BaTb$_{2}$Ir$_{6}$ (P$\bar{3}$m1)
functional: r²SCAN
bulk modulus: 177 GPa

Bi$_{4}$PdO$_{5}$(SO$_{4}$)$_{2}$ (P$\bar{4}$)
functional: r²SCAN
shear modulus: 15 GPa
Young's modulus: 37 GPa

Y$_{3}$BiO$_{6}$ (R$\bar{3}$)
functional: HSEsol
volume: 15.1 Å³ per atom

sodium hydrogen phosphoramidate (R$\bar{3}$)
functional: r²SCAN+rVV10
energy of formation: -1.51 eV per atom

zinc blende GeSi
functional: G0W0 with spin-orbit coupling
calculated band gap: 1.19 eV
experiment: Si0.5Ge0.5 (alloy, amorphous): optical gap = 1.43 eV (film, hydrogenated a-Si,Ge:H, about 50 at.% Ge, magnetron sputtered, Tauc plot)

hexagonal magnesium diboride
functional: r²SCAN
bulk modulus: 153 GPa
experiment: bulk modulus = 151 GPa

NiIr$_{2}$O$_{6}$ (02$\bar{2}$1) surface (P321)
functional: r²SCAN
surface energy: 1.78 J/m²

CaYPd$_{6}$B (R$\bar{3}$m)
functional: r²SCAN
volume: 16.0 Å³ per atom

Ti2W2C3N (P63/mmc)
functional: r²SCAN
bulk modulus: 339 GPa

Ca$_{2}$HgSn (Fm$\bar{3}$m)
functional: r²SCAN+rVV10
net moment: 0.00 μB per atom

CsBa$_{2}$Ta$_{2}$O$_{6}$(BO$_{3}$) (P$\bar{4}$2$_{1}$m)
functional: HSE06
calculated band gap: 3.83 eV

Bi$_{2}$(CN$_{2}$)$_{3}$ (01$\bar{1}$2) surface (R$\bar{3}$c)
functional: r²SCAN
surface energy: 0.18 J/m²

zinc-blende BeS (F-43m)
functional: HSE06+D3
energy of formation: -1.22 eV per atom
experiment: formation enthalpy = -56 kcal/mol (zincblende, 298.15 K, solution calorimetry)

Ta24InSe7 (P4mm)
functional: r²SCAN+rVV10
energy of formation: -0.34 eV per atom

LiAlSn2S4 (P21)
functional: HSE06+D3
calculated least direct gap: 2.14 eV
calculated band gap with spin-orbit coupling: 1.97 eV
density: 3.81 g/cm³
energy above competing phases: 80 meV/atom

Nb$_{3}$Ir$_{2}$SnO (210) surface (Fd$\bar{3}$m)
functional: r²SCAN
surface energy: 1.93 J/m²

RhPt$_{2}$ (015) surface (Immm)
functional: r²SCAN+rVV10
work function: 5.25 eV

Ta5WCrC5 (P4/nmm)
functional: r²SCAN
density: 14.08 g/cm³
energy above competing phases: 10 meV/atom
cohesive energy: 8.01 eV/atom
states at Fermi level: 0.28 per eV per atom

BiAl2O3F3 (P31m, no. 157)
functional: r²SCAN+D4
bulk modulus: 78 GPa

Cs3LiCu2Te2S (Cmcm)
functional: r²SCANh
calculated least direct gap: 2.80 eV
density: 3.72 g/cm³
energy above competing phases: 89 meV/atom

BiSbSe$_{2}$S (P$\bar{6}$m2)
functional: HSE06
calculated band gap: 0.92 eV

Hf$_{2}$Zr$_{2}$NbC$_{4}$N (C2/m)
functional: r²SCAN
shear modulus: 197 GPa
Young's modulus: 471 GPa

N-niobia (C2/m)
functional: rev-vdW-DF2
net moment: 0.00 μB per atom

NiGa$_{32}$As$_{32}$ (R3m)
functional: r²SCAN
net moment: 0.00 μB per atom

Hf$_{2}$Te (C2/m)
functional: r²SCAN
volume: 24.1 Å³ per atom

CsKAl6O4N4 (P-421m), (001) surface
functional: r²SCAN+rVV10
ionization potential: 1.36 eV

LuZnGaO$_{4}$ (110) surface (P4$_{1}$22)
functional: r²SCAN
remark: may be polar
surface energy: 1.61 J/m²

Ti$_{2}$MoBe (110) surface (P4/mmm)
functional: r²SCAN
surface energy: 2.33 J/m²

Ba4PtSe3 (I4/mmm)
functional: r²SCAN+rVV10
net moment: 0.00 μB per atom

Na$_{2}$Zr$_{6}$Ta$_{3}$C$_{6}$O$_{6}$ (C2/m)
functional: r²SCAN
energy of formation: -1.93 eV per atom

LiCuZn$_{4}$In$_{2}$Te$_{8}$ (P$\bar{4}$2m)
functional: r²SCAN+rVV10
volume: 29.5 Å³ per atom

Zr$_{6}$Al$_{2}$O (Fm$\bar{3}$m)
functional: r²SCAN
energy of formation: -0.87 eV per atom